Computed values

When a CaMgAgGa(110) slab in F-43m (film thickness 4.9 Å) is calculated with r2SCAN+SOC, the vacuum work function is 3.1 eV. We ran r2SCAN on a BaCo2Ge2(100) slab in I4/mmm (film thickness 7.9 Å) and found that its vacuum work function is 3.1 eV.